We ran r2SCAN on the (La(Hf)–W(Hf)) defect complex in monoclinic hafnium dioxide [P21/c] and found that its pairing energy (La(Hf)[0] + W(Hf)[2+] -> (La(Hf)-W(Hf))[2+], energy cost of separating the pair) is 0.36 eV, its pairing energy (La(Hf)[-] + W(Hf)[2+] -> (La(Hf)-W(Hf))[+], energy cost of separating the pair) is 0.69 eV, its pairing energy (La(Hf)[-] + W(Hf)[+] -> (La(Hf)-W(Hf))[0], energy cost of separating the pair) is 0.41 eV, its pairing energy (La(Hf)[-] + W(Hf)[0] -> (La(Hf)-W(Hf))[-], energy cost of separating the pair) is 0.16 eV and its pairing energy (La(Hf)[-] + W(Hf)[-] -> (La(Hf)-W(Hf))[2-], energy cost of separating the pair) is 0.04 eV.